Calculated properties

With PBEsol, with HSE06's band energies, we obtain for antifluorite sodium telluride a hole transport relaxation time τh of 6 fs, a hole mobility μh along the most favorable axis, calculated with full matrix elements of 7 cm2/V·s, a m*_DOS,h (HSE06 bands) of 2.57 mₑ, an abs(S) at nh = 10¹⁸ cm⁻³ (same model) of 590 μV K⁻¹, a product of the hole mobility and the 3/2 power of the relative DOS effective mass of 27 cm2/V·s and a fraction of hole resistivity due to acoustic-phonon scattering of 5 %.